Computed values

crystal	case	theory	remark	result
Si dangling bond back-bonded to three Si atoms near the HfSiO4/Si(001) interface	0.6 Å into the Si from interface 1, the upper (001) face of Si against HfSiO4, total charge 0, reaction: Si• + H2S → Si-SH + H	LC-ωPBE	one path at one site in one model; a route with other bond changes is lower; the released atom ends up bonded, not free; an end point may not be fully relaxed; more than one step, with one saddle converged; not checked against measurements	energy of the transition state relative to the final state 0.43 eV
reactant complex of the gas-phase abstraction Rh(MeCp)(chd) + Cl → Rh(cyclo[C(CH2)CHCHCHCH])(chd) + HCl	doublet; chd: 1,3-cyclohexadiene	PW6B95-D3(BJ)//ωB97X-D3(BJ)	not checked against measurements	H_rel (298 K, separated reactants as zero) -192.4 kJ/mol
unmodified palladium (111)	ordered monolayer of the thiol C6H6S (R-SH → RS* + ½ H2, R = phenyl), 5.09 molecules per square nanometre, with 2 in the computational cell	BEEF-vdW on rev-vdW-DF2 geometries	this kind of calculation missed its lab check; r2SCAN+rVV10's magnetism here may be an artefact; such changes were mostly too negative	change in work function after coating (Δφ) -2.02 eV
bare Ir(111)	surface Ir atom (bonded to 9 Ir, and to C of the adsorbate; 0.1 Å above the adsorbate-free surface's top heavy atom) beside intact adsorbed RuCp2, coverage 0.98 per nm²	r2SCAN on r2SCAN+rVV10 geometries	partly dissociated, with a bond stretched by over 18%; at best metastable, as a reacted form is lower	ground-state QTAIM charge of Ir 0.06 e; Ir Bader charge (core-hole state, incl. hole charge) -0.11 e
polar orthorhombic (Pca21) ZrO2 with Sr on 3.12% of the cation sites and Nb on 6.25% of the cation sites	zero pressure, one Zr29Nb2SrO64 SQS	r²SCAN	not checked against measurements	arithmetic mean of the Voigt and Reuss bulk moduli 191 GPa; arithmetic mean of the Voigt and Reuss shear moduli 101 GPa
interstitial O in the subsurface of Si/Ti-terminated TiSi(210)	axes b < c < a, 1.0 O atoms/nm², most stable site up to 2.15 Å deep	rev-vdW-DF2	this method missed its lab check on pure metals; a host atom moved far off its site	absorption energy (O referenced to gas-phase H2O − H2, negative = exothermic) -0.35 eV; energy relative to the adsorbed state O* 1.32 eV
unpassivated (110) face of rutile-structured TiO2	ordered monolayer of the carboxylic acid C7H5F9O2 (R-COOH → RCOO* + H*, R = 1H,1H,2H,2H-perfluorohexyl, H* on a surface anion), 3.49 molecules per square nanometre, with 2 in the computational cell	optB88-vdW on rev-vdW-DF2 geometries	not checked against measurements; sensitive to the slab's thickness; protons moved, so the layer isn't quite the equation's product	average reaction energy per adsorbate (uncoated surface and gas as reference, negative = favourable) -2.33 eV
ordinary La–O bond in the vicinity of the interface of amorphous La2O3 on amorphous HfO2	0.9 Å into the amorphous HfO2 from interface 1, total charge 0, reaction: La-O + H2 → La-H + H-O	r²SCAN	one path at one site in one model; the H2 is bound to the site; only H's modes are counted, with one too many at the saddle; not checked against measurements	zero-point energy of the transition state minus that of the reactant state, with hydrogen -0.022 eV; ZPE correction to the forward barrier (D) -0.016 eV; zero-point shift of the backward barrier, protium -0.076 eV; change in reverse barrier height due to zero-point energy, D case -0.054 eV; zero-point vibrational energy (ZPVE) correction to the energy of reaction, with H 0.054 eV; ZPE(final state) − ZPE(initial state), D isotope 0.038 eV
RhCl2F + HF → RhClF2 + HCl (gas-phase protonolysis)	-	CCSD(T)//ωB97X-D3(BJ)	the same calculation in ωB97M-V missed its lab check on transition metals' reaction enthalpies; a large T1 diagnostic	ΔrH(298 K) 51.2 kJ/mol
reactant complex of the gas-phase protolysis Cu(iPr-amd) + CH3CH(CH3)OH → Cu(CH3CH(CH3)O) + HiPr-amd	singlet; HiPr-amd: N,N'-diisopropylacetamidine, iPr-amd: N,N'-diisopropylacetamidinate	ωB97M-V//ωB97X-D3(BJ)	not checked against measurements	H_rel (298 K, separated reactants as zero) -91.7 kJ/mol
the gas-phase dissociation WCl5(thf) → WCl4(thf) + Cl	thf: tetrahydrofuran	B2GP-PLYP-D3(BJ)//ωB97X-D3(BJ)	not checked against measurements	bond dissociation energy at 0 K 2.92 eV
Cu(111) (clean surface)	N atom (bonded to 2 C and Si, and to Cu of the surface) of intact adsorbed SiH2(NMe2)2, adsorbate coverage of 1.14 per nm²	RPBE ΔSCF on r2SCAN+rVV10 geometries	not checked against measurements	core-level N 1s binding-energy shift (relative to N bonded to 2 C and Si in gaseous SiH2(NMe2)2, after adding the adsorbate-free surface's work function) -0.39 eV